Simulation summary

Mn₂PBr (Cm), uniaxial [100] strain of +2% | DFT-PBE | volume 20.1 Å³ per atom
CaBrCl (calcium bromide chloride) (P2/m), -2.4% (001) biaxial strain | PBE+D3(BJ) | volume 29.1 Å³ per atom